Q: What does MACE-MPA-0 (machine-learned potential) give for InPdSc₂ in F4̄3m (remark: without LO-TO splitting)?
A: The highest zone-center phonon frequency is 209 cm⁻¹.

Task: estimate the DFT (r2SCAN) result for GeSi11 in P-4m2 (+1.2% biaxial strain in the (001) plane).
Answer: mean electron effective mass 0.27 electron masses